DFT results

We ran rev-vdW-DF2 on EtNH2 adsorbed on bare Ru(0001) (coverage 0.99 per nm², intact) and found that its length of the shortest adsorbate-to-surface N-Ru bond is 2.20 Å.

When benzotriazole adsorbed on bare RuO2(110) (adsorbed without dissociation, 0.85/nm²) is calculated with vdW-DF2 (remark: at best metastable, as a reacted form is lower in r2SCAN+rVV10), the length of the shortest adsorbate-to-surface N-Ru bond is 2.28 Å.

We ran vdW-DF2 on NH2 on clean RuAl(110) (adsorbed without dissociation, 1.00/nm²) and found that its length of the shortest adsorbate-to-surface N-Ru bond is 2.17 Å.